Calculated properties

At the HSE06 (relaxed in HSE06) level, Cl occupying the oxygen site in a-InGaZnO$_{4}$ (at an O site originally bonded to Ga at 1.93 Å, Zn at 1.95 Å, Ga at 1.97 Å) (remark: a learned potential made the glass; not checked against measurements; one site in one model; includes a lasting rearrangement of the glass) shows a transition level ε(+1/−1) measured down from the CBM of -0.96 eV.